| Crystal | System | Functional | Remark | C_Q (e²qQ/h) of ⁶⁷Zn [MHz] | Quadrupolar asymmetry |
|---|---|---|---|---|---|
| reduced-density amorphous InGaZnO4 (ρ = 5.53 g cm⁻³) | Zn atom (bonded to 4 O at 1.97 to 2.05 Å), quenched structure 5, no defects | r2SCAN | such values missed their lab check; a learned potential made the glass | -17.2 | 0.81 |